Simulation summary

r²SCAN gives BaAlSiH (P3m1, No. 156) a shear modulus of 41.6 GPa, a Young's modulus of 99.1 GPa, a Poisson ratio of 0.19, a density of 3.78 g/cm³, a hydrostatic bulk modulus of 51.0 GPa and a universal anisotropy index of 0.80.

r²SCAN predicts that Pt2AlO6 (Pnnm, No. 58) has a shear modulus of 92.6 GPa, a Young's modulus of 238 GPa, a Poisson ratio of 0.29, a density of 9.11 g/cm³, a hydrostatic bulk modulus of 167 GPa and a universal anisotropy index of 1.1.

r²SCAN gives Zr2FeCo2 (Immm, No. 71) a shear modulus of 43.7 GPa, a Young's modulus of 119 GPa, a Poisson ratio of 0.36, a density of 7.58 g/cm³, a hydrostatic bulk modulus of 144 GPa and a universal anisotropy index of 0.39.

r²SCAN predicts that TiTa5Pt2 (P-4m2, No. 115) has a shear modulus of 115 GPa, a Young's modulus of 295 GPa, a Poisson ratio of 0.29, a density of 16.4 g/cm³, a hydrostatic bulk modulus of 232 GPa and a universal anisotropy index of 0.45.

r²SCAN predicts that Ca3PdN (Pm-3m, No. 221) has a shear modulus of 33.4 GPa, a Young's modulus of 84.5 GPa, a Poisson ratio of 0.27, a density of 3.67 g/cm³, a hydrostatic bulk modulus of 60.1 GPa and a universal anisotropy index of 0.39.

r²SCAN predicts that Zn3Al (C2/m, No. 12) has a shear modulus of 20.4 GPa, a Young's modulus of 56.7 GPa, a Poisson ratio of 0.39, a density of 6.22 g/cm³, a hydrostatic bulk modulus of 82.3 GPa and a universal anisotropy index of 5.8.

r²SCAN gives Mg2AuGe (P4/mmm, No. 123) a shear modulus of 14.5 GPa, a Young's modulus of 40.8 GPa, a Poisson ratio of 0.41, a density of 7.23 g/cm³, a hydrostatic bulk modulus of 71.4 GPa and a universal anisotropy index of 3.4.

r2SCAN+rVV10 predicts that Rb2PtTe2 (Immm) has a shear modulus of 10.3 GPa, a Young's modulus of 27.5 GPa, a Poisson ratio of 0.33, a density of 6.01 g/cm³, a hydrostatic bulk modulus of 25.9 GPa and a universal anisotropy index of 9.2.